{"formula": "theta-aluminium oxide", "sg": "No. 12", "case": "Clᵢ center, in the lowest form on its migration path", "xc": "PBEsol", "remark": "a rival form or path lies close; not checked against measurements", "relaxation volume in charge state +1 with the Fermi level at the valence band maximum [Å^3]": 16.1, "ΔV_rel (q = +1, E_F = E_C) [Å^3]": 23.3}
{"formula": "amorphous InGaZnO₄ generated with a cooling rate of 3 K/ps", "case": "O atom (bonded to 2 In and 1 Ga; to 2 In and 2 Ga without the defect; 2.98 Å from the defect) at an O vacancy holding one H (charge +1; as H on metal; the missing O was bonded to 1 In, 1 Ga and 1 Zn; nearest metals Ga at 1.9 Å, Zn at 1.9 Å, In at 2.2 Å, Ga at 3.5 Å and Ga at 3.5 Å)", "xc": "r²SCAN", "remark": "not checked against measurements; a learned potential made the glass; without the cell's charged background, about 0.2 eV higher per unit of positive charge; with the core hole its sign may differ", "initial-state O 1s core-level shift (CLS) from the mean O binding energy in the defect-free film [eV]": 0.33, "initial-state O 1s core-level binding energy shift relative to the same atom in the defect-free structure [eV]": -0.10}
{"formula": "hydroxylated (101) surface of α-cristobalite SiO₂, 4.9 OH nm⁻², all single silanols", "case": "reaction O-Sb(OEt)2* + H → O-Sb(OEt)(OCHMe)* + H2 (hydrogen abstraction by a radical; following O-H* + Sb(OEt)3 → O-Sb(OEt)2* + EtOH; the grafted Sb is bonded to one O of the surface), 1.63 nm² cell", "xc": "rev-vdW-DF2//r²SCAN+rVV10", "remark": "not checked against measurements", "energy barrier measured from the adsorbed state [eV]": -0.04, "E_TS relative to separated reactants [eV]": -0.12, "reverse barrier from the adsorbed products [eV]": 0.51, "ΔE‡_overall, largest rise from any state to a subsequent one, desorption step included [eV]": 0.06}
{"formula": "the first intermediate in the aqueous cleavage of the B-O bond of B(OH)2-OSi(OH)3 (a cluster model of borosilicate glass) by HF", "case": "no further explicit waters, etchant at 1 mol/L, associative path; at this point: adduct", "xc": "B3LYP-D4/C-PCM", "r(B–O_leaving) [Å]": 1.484, "new B–F bond length [Å]": 1.555, "∠(new bond, bond to LG) [deg]": 104}
{"formula": "GaF₃(01-12) with one added GaF₃ unit", "case": "reaction Ga(C2H5)* + F* + C2H6(g) → Ga(C2H5)2* + HF(g) at the added Ga atom (originally bonded to 6 F), 2.01 nm² cell", "xc": "HSE06-D3(BJ)//r²SCAN+rVV10", "remark": "not checked against measurements", "reaction energy of the ligand uptake step [eV]": 1.01}
{"formula": "wurtzite ZnO", "sg": "P63mc", "case": "P on O's site, net spin 0 μB at charge +7 and 1 μB at charge +6", "xc": "DD-r²SCAN", "remark": "it has rearranged away from the named sites; the same atoms are lower as another defect; an unsure charge correction; one vibration describes it poorly; such values missed their lab check", "electron–phonon coupling strength (Huang–Rhys factor) in charge state +7, from the geometry of charge state +6": 75, "energy of the effective phonon mode at charge +7, 1D configuration coordinate for the +7/+6 transition [meV]": 16, "energy of the effective phonon mode at charge +6, 1D configuration coordinate for the +7/+6 transition [meV]": 23}
{"formula": "Si on Ga's site with added H near the interface of Al2O3 on GaN(0001)", "case": "0.9 Å into the GaN from interface 1, the Ga face, (0001), of GaN against Al2O3", "xc": "TASK", "remark": "one site in one model; the passivant doesn't stay bonded at the defect; the same calculation in HSE06 missed its lab check", "(+2/0) charge transition level above the VBM of GaN [eV]": 2.36}
{"formula": "lone Pt adatom on biaxially stretched single-layer WS₂ (1.5% tensile strain)", "xc": "transition-state theory on r²SCAN+rVV10", "remark": "this method missed its lab check on barriers", "adatom hop rate per path along the easy diffusion direction at 25 °C [s⁻¹]": 78, "adatom hop rate per path along the easy diffusion direction at 100 °C [s⁻¹]": 12000, "adatom hop rate per path along the easy diffusion direction at 250 °C [s⁻¹]": 3.7e+06, "adatom hop rate per path along the easy diffusion direction at 400 °C [s⁻¹]": 8.8e+07}
{"formula": "Ru", "sg": "P6₃/mmc", "case": "defect pair of interstitial nitrogen and off-center fluorine substituting for ruthenium, 96-site supercell", "xc": "RPBE on rescaled r²SCAN geometries", "remark": "not checked against measurements; may include binding to the vacancy beside F; the interaction reaches far, so further shells and periodic images may matter; only an order of magnitude, with no vibrational entropy", "base-10 logarithm of the mass-action constant for pair formation at 100 °C (dilute solution, concentrations per host atom)": 16.8, "base-10 logarithm of the mass-action constant for pair formation at 400 °C (dilute solution, concentrations per host atom)": 9.6}
{"formula": "single Co adatom on Ti(0001) with both in-plane lattice constants reduced by 1.5%", "xc": "PBEsol", "remark": "not checked against measurements; the program warned about an electronic state; functionals disagree on its spin", "adatom migration barrier for hopping in the most favourable direction [eV]": 0.279}
{"formula": "hafnium zirconate", "sg": "No. 7", "case": "Va_O–Ga_Hf pair, polar orthorhombic phase, Hf and Zr in alternate (001) planes, charge +2, spin 1/2, on the O site with 2 Hf and 1 Zr at a mean 2.11 Å, about C1 symmetry, nucleus: Zr with 7 O at 2.02 to 2.32 Å, 2.32 Å from the atom with the most spin", "xc": "PBEsol on HSE06 geometries", "C_Q(⁹¹Zr) [MHz]": -34.1, "integrated spin magnetization in the atom's Voronoi volume [electrons]": -0.009}
{"formula": "amorphous ZrO2", "case": "reaction Zr-O + H2S → Zr-SH + H-O of one molecule with one Zr-O bond, at one 2.23 Å bond picked for a low transition state, with the attacked Zr bonded to 6 O, and the leaving O to 4 Zr at angles of 96°, 100° and 121° to the bond", "xc": "rev-vdW-DF2 on r²SCAN+rVV10 geometries", "remark": "barely checked against measurements; a learned potential made the glass; other bonds change too; probably about 0.2 eV too low, to judge by coupled cluster on molecules; the search is unsure in glasses with a metal; the attacked bond doesn't fully break", "saddle-point energy (isolated molecule + pristine glass taken as zero) [eV]": 1.06}
{"formula": "baddeleyite-type hafnium dioxide", "case": "Zr_Hf–Y_Hf pair, charge 0, spin 1/2, about C1 symmetry, nucleus: O with 1 Zr at 1.99 Å, 1 Hf at 2.10 Å and 1 Y at 2.16 Å, 2.9 Å from the atom with the most spin", "xc": "PBEsol on HSE06 geometries", "¹⁷O isotropic hyperfine coupling constant [MHz]": -3.75, "anisotropic ¹⁷O hyperfine coupling constant b (A∥ = a + 2b) [MHz]": -6.98, "¹⁷O nuclear quadrupole coupling e²Qq/h [MHz]": -0.96, "integrated spin magnetization in the atom's Voronoi volume [electrons]": 0.045}
{"formula": "O vacancy near the o-Hf₀.₅Zr₀.₅O₂(100)/a-Al₂O₃ interface", "case": "0.8 Å into the orthorhombic Hf0.5Zr0.5O2 from interface 1, total charge +1, reaction: H in the O vacancy → the vacancy + H on a nearby anion", "xc": "r²SCAN + transition-state theory with a kT/h prefactor", "remark": "one path at one site in one model; a higher saddle may be missing; the products have a lower arrangement; not checked against measurements", "zero-point-corrected log10 of the reverse reaction rate in s⁻¹ at 125 °C": 5.8, "zero-point-corrected log10 of the reverse reaction rate in s⁻¹ at 400 °C": 8.9}
{"formula": "aqueous-phase hydrolysis of the Sc-N linkage by water in the ScCl₂(H₂O)-NHSc(OH)₂(H₂O) cluster representing ScN", "case": "3 further explicit waters, in pure water, hydrolysis", "xc": "ωB97M-V/C-PCM//B3LYP-D4", "remark": "this method missed its lab check; the change with temperature is unreliable; the metal has fewer neighbors than in many solids, so may react far more easily than its film; the metal may hold too few waters; ωB97M-V's barriers on metals are below measured ones; forms with a further bridge, which can be much lower, were left out", "per-bond log10 TST rate (rate in s⁻¹) in water alone at T = 80 °C": 1.8, "per-bond log10 TST rate (rate in s⁻¹) in water alone at T = 160 °C": 3.7}
{"formula": "Mo3Si", "sg": "Pm-3n", "case": "added Mo atom, having taken the site of one Si, which it pushed off", "xc": "r²SCAN", "ΔV_rel, 216-site supercell [Å^3]": 26.1, "minimum interatomic distance between the defect atom and Si [Å]": 2.41}
{"formula": "Si(100)-(2×1), with one H on each dimer atom", "case": "band of the C-N stretch of N bonded to C and Mo (mixed with the Mo-N stretch of N bonded to C and Mo; the 3rd highest in wavenumber of 3 such; 2 modes per cell) at the reacting site after the step Si-H* + Mo(NtBu)2(NMe2)2 → Si-Mo(NtBu)2(NMe2)* + HNMe2, 1.2 nm² cell", "xc": "r²SCAN+rVV10", "remark": "the product may have lower forms", "⟨d⟩ of the stretching bonds [Å]": 1.446, "Cartesian interatomic force constant along the bond [eV/Å²]": 15.0, "weight of the assigned motion in the band [%]": 20}
{"formula": "AlClF* on Al-terminated NiAl(100)", "xc": "RPBE//rev-vdW-DF2", "remark": "the same calculation in rev-vdW-DF2 missed its lab check", "formation energy relative to Al(s), HCl(g), HF(g) and H₂(g) [eV]": -3.49}
{"formula": "V_Al near the interface of coherently strained Al₀.₅Ga₀.₅N on GaN(0001)", "case": "1.6 Å into the Al0.5Ga0.5N from interface 1, the Ga face, (0001), of GaN against Al0.5Ga0.5N, at a site bonded to 4 N, Fermi level at the VBM of GaN, against fcc Al", "xc": "r²SCAN", "remark": "one site in one model; not checked against measurements", "defect formation energy in charge state 0 [eV]": 9.29, "defect formation energy in charge state -1 [eV]": 10.19, "defect formation energy in charge state -2 [eV]": 11.50, "defect formation energy in charge state -3 [eV]": 13.14}
{"formula": "fluorinated bixbyite Y₂O₃(111), with 9.3 F per nm²", "case": "etch step *YF3 + *O + HF(g) + HF(g) → *YF3-F + *O-H + HF(g) (HF splitting its H-F bond over YF3 and O, with a second HF as the proton's relay), 1.94 nm² cell", "xc": "HSE06-D3(BJ)//r²SCAN+rVV10", "remark": "not checked against measurements; the surface has many forms, and lower ones may exist", "energy of co-adsorption of both molecules prior to reaction (exothermic negative) [eV]": -1.34, "E_rxn (non-interacting products minus non-interacting reactants) [eV]": 0.13, "final-state energy relative to the separated reactants (products still adsorbed) [eV]": -0.94}
{"formula": "amorphous HfO2 on monolayer MoS2", "case": "O atom (bonded to 3 Hf at 2.02 to 2.21 Å; 2.2 Å from the defect's centre; 4.1 Å into the amorphous HfO2 from the interface) at an O vacancy (charge +2; 3.1 Å into the amorphous HfO2 from the interface) in a stack", "xc": "HSE06 ΔSCF on HSE06+D3(BJ) geometries", "remark": "atoms' shifts narrowly missed their lab check; one small model of the interface", "O 1s binding energy shift with respect to the same atom without the defect [eV]": 0.91}
{"formula": "a-GaZnO (Ga:Zn = 1:1)", "case": "O vacancy (charge +2)", "xc": "r²SCAN", "remark": "not checked against measurements; a learned potential made the glass; without the cell's charged background, about 0.2 eV higher per unit of positive charge; with the core hole its sign may differ; most sites include a lasting rearrangement of the glass", "average over 36 defect sites of the mean initial-state O 1s core-level binding-energy shift of O atoms within 4 Å of the defect, relative to the same atoms without the defect [eV]": 0.20, "defect-induced change in the average initial-state 1s binding energy of the same oxygen atoms within 4 Å of the defect (minimum across 36 sites) [eV]": -0.06, "initial-state O 1s core-level shift (CLS) in binding energy, averaged over O within a 4 Å radius of the defect versus the same atoms in the pristine host, highest among 36 defect sites [eV]": 0.57}
{"formula": "ZnTe:Cu (F-43m, [Cu] = 1.1×10²¹ cm⁻³, 6.25% of the Zn sublattice)", "case": "periodic array of neutral dopants, at the undoped r2SCAN+rVV10 lattice, no spin-orbit coupling", "xc": "HSE06 on r²SCAN geometries", "remark": "not checked against measurements", "E_VBM − E_F [eV]": 0.223, "E_CBM − E_F [eV]": 2.389}
{"formula": "tetragonal hafnium(IV) silicate", "sg": "No. 141", "case": "Ti_Hf–Al_Si pair, charge +1, spin 1, about C1 symmetry, nucleus: Si with 4 O at 1.60 to 1.65 Å, 3.47 Å from the atom with the most spin", "xc": "DD-PBE0 on HSE06 geometries", "integrated spin magnetization in the atom's Voronoi volume [electrons]": -0.004}
{"formula": "h-boron nitride", "sg": "No. 194", "case": "Va_N–B_N pair, at the measured lattice, charge 0, spin 1/2, about Cs symmetry, nucleus: B with 1 N at 1.49 Å and 1 B at 1.63 Å, 1.63 Å from the atom with the most spin", "xc": "DD-PBE0 on HSE06 geometries", "remark": "the sign means little, as η is near 1", "e²qQ/h for ¹¹B [MHz]": 3.51}
{"formula": "bare In0.5Ga0.5As(110)", "case": "O atom (bonded to H and O) of intact adsorbed H2O2, coverage 0.69 per nm²", "xc": "r²SCAN ΔSCF on r²SCAN+rVV10 geometries", "remark": "not checked against measurements; the alloy is an ordered stand-in; at best metastable, as a reacted form is lower; less sure, as electrons probably drifted into a level that the hole pulls down", "O 1s XPS chemical shift vs. O bonded to both H and O in the free H₂O₂ molecule [eV]": -3.16, "core-hole screening contribution to the O 1s binding-energy shift relative to O bonded to H and O in gaseous H₂O₂ [eV]": -3.85}
{"formula": "polar Pca2₁ HfO₂ containing Gd on 12.5% of cation sites together with compensating O-site vacancies on 3.12% of O sites", "case": "(001) film at -2% biaxial strain, one quasi-random Hf28Gd4O62 cell, uniform polarization reversal with the polar and spacer layers swapping roles", "xc": "r²SCAN+rVV10", "remark": "not checked against measurements; includes an atom's hop to another site", "energy barrier to polarisation reversal, ΔE_b [meV per formula unit]": 56.6, "E_reversed − E_initial (dopants fixed in place) [meV per formula unit]": 48.0, "spontaneous polarisation along c, taken as half the switched charge [μC/cm2]": 46.4}
{"formula": "magnesium monoxide", "case": "Au_Mg center, charge +2, spin 1/2, about D4h symmetry, nucleus: O with 1 Au at 2.02 Å and 5 Mg at 2.15 to 2.26 Å, 2.02 Å from the atom with the most spin, mean of 4 alike", "xc": "r²SCAN on HSE06 geometries", "remark": "in a test radical the isotropic part was over 25% off the all-electron value", "¹⁷O isotropic hyperfine coupling constant [MHz]": -10.3, "anisotropic ¹⁷O hyperfine coupling constant b (A∥ = a + 2b) [MHz]": -5.06}
{"formula": "gas-phase dissociative electron attachment e⁻ + SiCl3(iPr-amd) → SiCl2(iPr-amd)⁻ (rearranged) + Cl", "case": "iPr-amd: N,N'-diisopropylacetamidinato", "xc": "B2GP-PLYP-D3(BJ)//ωB97X-D3(BJ)", "remark": "not checked against measurements", "0 K thermochemical threshold energy [eV]": 2.42}
{"formula": "a-GaZnO (Ga:Zn = 1:5)", "case": "O atom (bonded to 3 Zn; 2.77 Å from the defect) at interstitial H (charge +1; as a hydroxyl; nearest metals Ga at 2.5 Å, Zn at 2.6 Å, Zn at 2.9 Å, Zn at 2.9 Å and Zn at 3.0 Å)", "xc": "HSE06 on r²SCAN geometries", "remark": "such values missed their lab check; a learned potential made the glass", "¹⁷O NMR quadrupolar coupling parameter C_Q [MHz]": 4.84}
{"formula": "the gas-phase protolysis Ga(CH3)3 + (CH3)3CNH2 → Ga((CH3)3CNH)(CH3)2 + CH4", "xc": "PW6B95-D3(BJ)//ωB97X-D3(BJ)", "remark": "the same calculation in ωB97M-V missed its lab check on activation energies", "activation enthalpy at 298 K relative to the separated reactants on the singlet surface [kJ mol⁻¹]": 61.8}
{"formula": "decomposition of surface-bound CH₃OH to surface-bound CH₃O and H on Rh(211) with 9.4 coadsorbed CO per nm²", "case": "1.07 nm² cell", "xc": "optB88-vdW//rev-vdW-DF2", "remark": "not checked against measurements", "energy change of the surface reaction, each species adsorbed on its own [eV]": 0.37}